Simulation summary

## gas-phase reaction BMe2(NEtMe) → BMe2 + NEtMe
ωB97M(2)//PBE0-D3(BJ) results
remark: not checked against measurements
reaction enthalpy for bond cleavage at 298 K: 522.0 kJ mol⁻¹

## adsorbed N2 on bare Ru(0001), coverage 0.99 per nm², intact
r2SCAN+rVV10 results
shortest interfacial N-Ru bond, adsorbate N to substrate Ru: 1.97 Å
largest N-N bond length change upon adsorption: 0.019 Å

## La-doped wurtzite GaN with La on 8.33% of cation sites, (0001) film at -3% biaxial strain, one quasi-random Ga44La4N48 cell
r2SCAN+rVV10 results
effective CN of Ga: 4.0
mean bond length of gallium atoms: 1.930 Å
effective CN of La: 4.0
mean bond length of lanthanum atoms: 2.294 Å
effective CN of N: 3.8
mean bond length of nitrogen atoms: 1.935 Å

## reaction CH2C* → CH2* + C* on Si-terminated ZrSi2(021) (axes c < a < b)
r2SCAN+rVV10//rev-vdW-DF2 results
remark: not checked against measurements
reaction energy E_rxn, non-interacting separate adsorbates: -0.53 eV

## amorphous phase of In-Ga-Zn-O with 1:4:1 cation stoichiometry, O atom (bonded to 3 Ga at 1.88 to 1.96 Å), defect-free, quenched sample 2
HSE06 on r2SCAN geometries results
remark: such values missed their lab check; a learned potential made the glass
¹⁷O quadrupole coupling C_Q (eQV_zz/h): 6.30 MHz

## CH3NCH* → CH3N* + CH* on Al-terminated θ-CuAl2(001)
rev-vdW-DF2 results
stretched C-N bond length in the TS geometry (bond breaking): 2.13 Å
magnitude of the imaginary frequency at the transition state in the rigid-slab approximation: 403 cm^-1
Bader charge on the adsorbate in the transition state (net): -2.70 e
ZPE(TS) − ZPE(reactant state): -0.08 eV

## In-Nb co-doped m-ZrO2 (P21/c), 3.12 cat% In and 3.12 cat% Nb, stress-free, one quasi-random Zr30InNbO64 cell
r2SCAN+rVV10 results
remark: not checked against measurements
one third of the trace of the optical dielectric tensor: 4.93

## gas-phase reaction WF5(NEtMe) → WF5 + NEtMe
ωB97M-V//PBE0-D3(BJ) results
remark: not checked against measurements; unsure, as CCSD(T) disagrees
reaction enthalpy for bond cleavage at 298 K: 285.3 kJ mol⁻¹
ΔG (298 K, 1 bar): 224 kJ mol⁻¹
ΔG (500 K, 1 bar): 183 kJ mol⁻¹
ΔG (700 K, 1 bar): 142 kJ mol⁻¹

## rutile modification of TiO2, (110) film clamped to the lattice of RuO2, space group Cmm2, the ideal rutile cell's axes a ≤ b, single domain at 0 K and fixed strain
PBEsol results
remark: the same calculation in r2SCAN+rVV10 missed its lab check; the cell is polar, so this may be a frozen ferroelectric's response; undoped rutile TiO2 comes out much too soft
isotropic average of the static dielectric tensor: 98.3
out-of-plane static dielectric constant: 144
static εr (E ∥ a): 112
b-axis static dielectric constant: 112
total (ionic + electronic) dielectric constant in the c direction: 71.8

## gaseous MoBr4
ωB97M-V//ωB97X-D3(BJ) results
remark: the singlet is spin-contaminated, so the true gap may be twice this
energy of the singlet state with respect to the triplet state: 33.7 kJ mol⁻¹

## InGaZnO4 (space group P2/m), F on O's site next to interstitial F, Ga and Zn ordered in rows, charge +1, spin 1/2, on the O site with 2 Ga and 2 Zn at a mean 1.99 Å, about C1 symmetry, nucleus: F with 1 Ga at 1.91 Å and 2 Zn at 1.95 to 2.07 Å, part of the defect, 2.33 Å from the atom with the most spin
r2SCAN on HSE06 geometries results
Voronoi spin population of the atom: 0.019 electrons

## gaseous WF3, name: tungsten trifluoride
binary-encounter-Bethe (BEB) theory on Hartree-Fock orbitals with an ωB97M-V threshold results
remark: not checked against measurements; Hartree-Fock's electronic state may differ from DFT's; a ground state's spin is unsure
Maxwellian electron-impact ionization rate coefficient at Te = 2 eV: 2.4e-16 m³/s
Maxwellian electron-impact ionization rate coefficient at Te = 3 eV: 1.5e-15 m³/s
Maxwellian electron-impact ionization rate coefficient at Te = 5 eV: 8.6e-15 m³/s
Maxwellian electron-impact ionization rate coefficient at Te = 10 eV: 4.3e-14 m³/s

## alpha-quartz O2Si (space group P3221, no. 154), V_Si-C_Si associate, charge -3, spin 1/2, about C1 symmetry, nucleus: Si with 4 O at 1.58 to 1.65 Å, 3.59 Å from the atom with the most spin
DD-PBE0 on HSE06 geometries results
remark: HSE06, which gave the structure, may spread the hole too far; the isotropic part lacks core polarization
Si-29 contact hyperfine constant: -18.6 MHz
²⁹Si anisotropic hyperfine parameter b (with A∥ = a + 2b): -4.29 MHz

## amorphous In-Ga-Zn oxide (In:Ga:Zn = 1:1:2), O atom (bonded to 1 In, 1 Ga and 1 Zn; 3.82 Å from the defect) at interstitial H (charge +1; as a hydroxyl; nearest metals Zn at 2.3 Å, Zn at 2.6 Å, Zn at 2.6 Å, In at 2.7 Å and In at 2.8 Å)
r²SCAN results
remark: not checked against measurements; a learned potential made the glass; without the cell's charged background, about 0.2 eV higher per unit of positive charge; with the core hole its sign may differ
O 1s binding energy shift without final-state effects, relative to the O average in the defect-free film: 0.00 eV
change in the atom's initial-state O 1s binding energy on introducing the defect: 0.17 eV

## pristine W(110), inhibitor layer of butanethiol (bound by BuSH → C4H9* + S* + ½ H2), 1.48 nm² cell, 0.7 molecules per nm²
r2SCAN+rVV10 results
remark: the first product reacted further; this form may be reached only by further steps
workfunction: 4.35 eV

## one tantalum atom on an unsupported InSe monolayer with one selenium vacancy on the upper side, where it lands from below
r2SCAN+rVV10 results
remark: this method missed its lab check
height relative to the layer mid-plane (negative below): -2.91 Å

## aqueous cleavage of the Si-As bond of SiH2(OH)-AsH2 (a cluster model of arsenic-doped silicon) by OH⁻, 3 further explicit waters, etchant at 1 mol/L, associative path
ωB97M-V/SMD//B3LYP-D4 results
remark: this method missed its lab check; in ωB97M-V/SMD it lies below a neighboring minimum, so is no barrier from that side
Gibbs energy at 25 °C of the second transition state, where the silicon–arsenic bond breaks, referenced to infinitely separated reactants: -3.4 kJ mol⁻¹

## gas-phase ion-pair formation e⁻ + SnCl2(NHMe2) → SnCl2⁻ + HNMe2⁺ + e⁻
PBE0-D3(BJ)//ωB97X-D3(BJ) results
remark: not checked against measurements
thermochemical threshold at 0 K: 7.59 eV

## chlorine incorporated in place of oxygen in an amorphous oxide of In, Ga and Zn in the atomic ratio 10:1:1, at an O site originally bonded to In at 2.08 Å, Zn at 2.09 Å, In at 2.11 Å, In at 2.52 Å, Fermi level at the conduction band minimum, against ½Cl2 and ½O2
HSE06 results
remark: a learned potential made the glass; not checked against measurements; one site in one model; may include the glass's own relaxation; includes a lasting rearrangement of the glass
formation energy of the defect in the -1 charge state: 3.84 eV

## wz-AlN:Ca,Hf with 16.7% Ca and 16.7% Hf as percentages of all cation sites, (0001) film at -2% biaxial strain, one quasi-random Al32Ca8Hf8N48 cell, single domain
r2SCAN+rVV10 results
remark: not checked against measurements
piezoelectric modulus e33: 1.31 C/m2
piezoelectric modulus e31: -0.83 C/m2
piezoelectric modulus e15: -0.49 C/m2
e31,f: -1.44 C/m2

## HfO2, orthorhombic Pbca, antipolar, V_O site fraction 3.12%, uncompensated, clamped to the polar phase's (111) plane at -2% biaxial strain, in its own lowest orientation, Hf32O62 cell
r2SCAN+rVV10 results
mean qB(Hf): 2.64 e
mean qB(O): -1.36 e

## Al2SiO5/GaN(0001) stack, model's 11 Al atoms bonded to five O in the amorphous Al2SiO5 in a stack
PBEsol on HSE06 geometries results
remark: atoms' shifts narrowly missed their lab check; one small model of the interface; the frozen core made Al's shifts 12% off in test molecules
mean Al 2p chemical shift (initial state) from the average binding energy in the bulk-like region of the amorphous Al2SiO5: -0.01 eV
lower end of the range of initial-state Al 2p binding energy shifts from the average line inside the amorphous Al2SiO5: -0.60 eV
maximum initial-state Al 2p binding energy minus the corresponding average inside the amorphous Al2SiO5: 0.44 eV

## β-Si3N4(0001) with 6.0 NH2 and 6.0 NH per nm², band of the rock of NH2 bonded to two Si (one mode per cell) at the reacting site after the step N-H* + MoF6 → N-MoF5* + HF, 1.5 nm² cell
r2SCAN+rVV10 results
remark: such values missed their lab check in r2SCAN+rVV10; the product may have lower forms; less sure, as it couples to atoms that were held
harmonic vibrational frequency: 774 cm^-1

## MnP-type NiSi with Mn substituted on Ni sites at the (110) twin boundary, substituting on the most compressed Ni site, one solute atom per 0.68 nm²
r²SCAN results
remark: not checked against measurements
E_seg relative to a substitutional site in bulk NiSi (negative if bound): -0.02 eV